compound  symmetry  system  theory  remark  result
Al<sub>3</sub>As<sub>2</sub>GaSb<sub>2</sub>  Pmm2  -  DFT-LDA  -  average volume per atom 25.2 Å^3/atom
BaCaGe<sub>4</sub>Ni<sub>2</sub>Ru<sub>2</sub>  C222  -  BEEF-vdW  -  density of states N(E) averaged over approximately E<sub>F</sub> ± 0.2 eV 0.441 states/eV per atom
CuSn2Sb  R3m  -  r2SCAN meta-GGA  -  density of states N(E) averaged over approximately E<sub>F</sub> ± 0.2 eV 0.461 states/eV per atom; intraband plasma frequency ω<sub>p</sub> (isotropic average) 7.554 eV; ħω_p,ab 6.554 eV; intraband plasma frequency ω<sub>p</sub> (E ∥ c) 9.236 eV; direction-averaged resistivity scaling figure of merit (ρ<sub>0λ</sub>) 9.672 10⁻¹⁶ Ω m²; product of resistivity and electron mean free path in the ab plane 13.13 10⁻¹⁶ Ω m²
Cl<sub>4</sub>I<sub>4</sub>PbSn<sub>3</sub>  P1  -  r2SCAN+rVV10  -  maximum phonon frequency at Γ (simulation cell) 219.7 1/cm; formation energy referenced to the C2/m phases of PbClI and SnClI 0.743 meV atom⁻¹
Sr4CoCuAg2N2  I4/mmm  -  HSE06 hybrid DFT  -  magnetic moment 0.15 μB per atom
As<sub>4</sub>Ga<sub>5</sub>P  I-4m2  -1.6% equibiaxial strain in (001)  GFN1-xTB (tight binding)  without LO-TO splitting  highest-frequency Γ mode without LO–TO splitting 323 1/cm
P<sub>2</sub>PdW  P6<sub>3</sub>/mmc  -  DFT (PBEsol)  without LO-TO splitting  highest-frequency Γ mode without LO–TO splitting 391 1/cm
TaIr5Al4  P4/mmm  -  BEEF-vdW  -  average volume per atom 14.2 Å^3/atom